We ran r2SCAN with half a core hole on an O atom (of a hydroxyl; neighbours Ga at 1.90 Å (which has 5 O), Zn at 2.10 Å (4 O), Zn at 2.13 Å (4 O); H at 0.993 Å; 0.99 Å from the defect) at interstitial H (charge +1; as a hydroxyl; nearest metals Ga at 2.3 Å, Zn at 2.4 Å, Zn at 2.5 Å, Zn at 2.5 Å and Ga at 2.9 Å) in amorphous InGaZnO4 of low density (5.53 g/cm³) (remark: such values missed their lab check; a learned potential made the glass) and found that its E_onset(with defect) − E_onset(without defect) for the same atom's O K-edge absorption is 2.54 eV and its E_centroid(with defect) − E_centroid(without defect) for the same atom's O K-edge absorption is 1.30 eV. When an ordered monolayer of the sulfonic acid C4H10O3S (R-SO3H → RSO3* + H*, R = butyl, H* on a surface anion) on bare hexagonal La2O3(0001) is calculated with r2SCAN+rVV10 on rev-vdW-DF2 geometries (remark: not checked against measurements; a small difference, which magnifies errors; at one density or more, includes a rearrangement of the surface), the differential reaction energy per molecule from 2.99 to 3.74 molecules/nm² (negative = favorable) is -3.1 eV and the differential reaction energy per molecule from 3.74 to 4.99 molecules/nm² (negative = favorable) is -1.1 eV. When gaseous BH2(NiPr2) (name: (diisopropylamino)borane) is calculated with ωB97X-D3(BJ), the center-to-ligand B-H separation is 1.201 Å, the boron–nitrogen distance is 1.387 Å, the H–B–H interatomic angle is 121 °, the smallest H–B–N bond angle is 119 ° and the maximum H–B–N valence angle is 120 °. We ran HSE06 ΔSCF on r2SCAN+rVV10 geometries on a surface Al atom (bonded to 4 O, and to O of the adsorbate; 1.1 Å below the adsorbate-free surface's top heavy atom) beside intact adsorbed acetic acid on bare amorphous Al2O3 (coverage 0.90 per nm²) (remark: one small patch, and a learned potential made the glass; its calibration, in a metal, may not carry over; at best metastable, as a reacted form is lower) and found that its Al 2p3/2 core-level binding energy (CLBE, from the surface's pre-adsorption vacuum level, aligned to one measured peak) is 80.35 eV.